Compound; Space group; System; Functional; Remark; Dislocation binding energy with the Fermi level at the middle of the band gap, positive if attractive, defect charge +1 in the bulk and 0 at the dislocation core [eV]
Si; Fd-3m; substitutional Rh on the Si site at the interstitial-type Frank partial dislocation, Burgers vector 1/3⟨111⟩, line along ⟨110⟩, fault plane (111), core structure: 5/7 ring, with every atom fourfold, one defect per 15.4 Å of line; dielectric-dependent r²SCAN hybrid on r²SCAN geometries; the same calculation in r2SCAN missed its lab check; 1.34